single Ta adatom at an A step (with a square microfacet) of Hf(0001) by transition-state theory on RPBE with PBEsol's prefactor (remark: the same calculation in r2SCAN+rVV10 missed its lab check on barriers; functionals disagree on its spin; the slab's magnetism may be an artefact; the prefactor is assumed, and may be tenfold off) → frequency per pathway of exchange descent at the step edge at 25 °C 30000 s⁻¹, frequency per pathway of exchange descent at the step edge at 100 °C 1e+06 s⁻¹, frequency per pathway of exchange descent at the step edge at 250 °C 5.5e+07 s⁻¹, frequency per pathway of exchange descent at the step edge at 400 °C 5e+08 s⁻¹